compound, case, functional, remark, result
amorphous SiO2 surface with an OH density of 4.1 nm⁻², "MoO2Cl2 adsorbed on a full inhibitor layer of butyltrihydroxysilane (bound by Si(nBu)(OH)3 + H* → SiC4H11O2* + H2O; 2.8 per nm²), 1.45 nm² cell", transition-state theory on optB88-vdW//r2SCAN+rVV10, not checked against measurements; one patch of a glass that a learned potential made; the slab has a lower form; with estimated vibrations, Arrhenius activation energy of molecular desorption (400 °C) 1.03 eV; log10 of the rate constant of molecular desorption in s⁻¹ (250 °C) 8.1; log10 of the rate constant of molecular desorption in s⁻¹ (400 °C) 10.3; log10 of the rate constant of molecular desorption in s⁻¹ (550 °C) 11.7
clean Ru(0001), "bis(ethylcyclopentadienyl)ruthenium adsorbed on a full inhibitor layer of bis(dimethylamino)dimethylsilane (bound by SiMe2(NMe2)2 → SiC6H17N2* + ½ H2; 1.9 per nm²), 1.57 nm² cell", transition-state theory on r2SCAN+rVV10, not checked against measurements; with estimated vibrations, Arrhenius activation energy of molecular desorption (250 °C) 0.68 eV; log10 of the prefactor of molecular desorption in s⁻¹ (250 °C) 18.2; log10 of the rate constant of molecular desorption in s⁻¹ (150 °C) 10.2; log10 of the rate constant of molecular desorption in s⁻¹ (250 °C) 11.7; log10 of the rate constant of molecular desorption in s⁻¹ (350 °C) 12.8
clean W(110), "MoCl5 adsorbed on a full inhibitor layer of (dimethylamino)trimethylsilane (bound by SiMe3(NMe2) → SiC5H14N* + ½ H2; 2.0 per nm²), less one molecule per cell,, 1.48 nm² cell", transition-state theory on rev-vdW-DF2//r2SCAN+rVV10, not checked against measurements; with estimated vibrations, Arrhenius activation energy of molecular desorption (400 °C) 6.71 eV; log10 of the rate constant of molecular desorption in s⁻¹ (250 °C) -46.0; log10 of the rate constant of molecular desorption in s⁻¹ (400 °C) -31.6; log10 of the rate constant of molecular desorption in s⁻¹ (550 °C) -22.4
a-Si3N4 with an areal density of 4.3 per nm² for NH2 and 4.3 per nm² for NH, "MoO2Cl2 adsorbed on a full inhibitor layer of CF3COOH (bound by CF3COOH + NH2* → C2O2F3* + NH3; 3.4 per nm²), less one molecule per cell,, 1.16 nm² cell", transition-state theory on ωB97M-V//r2SCAN+rVV10, not checked against measurements; one patch of a glass that a learned potential made; the slab has a lower form; with estimated vibrations, Arrhenius activation energy of molecular desorption (400 °C) 0.97 eV; log10 of the rate constant of molecular desorption in s⁻¹ (250 °C) 8.6; log10 of the rate constant of molecular desorption in s⁻¹ (400 °C) 10.7; log10 of the rate constant of molecular desorption in s⁻¹ (550 °C) 12.0
bare TiN(100), "bis(cyclopentadienyl)ruthenium adsorbed, 1.16 nm² cell", transition-state theory on rev-vdW-DF2//r2SCAN+rVV10, not checked against measurements, Arrhenius activation energy of molecular desorption (250 °C) 0.51 eV; log10 of the rate constant of molecular desorption in s⁻¹ (150 °C) 9.9; log10 of the rate constant of molecular desorption in s⁻¹ (250 °C) 11.1; log10 of the rate constant of molecular desorption in s⁻¹ (350 °C) 11.8; log10 of the rate constant of molecular desorption in s⁻¹ (450 °C) 12.4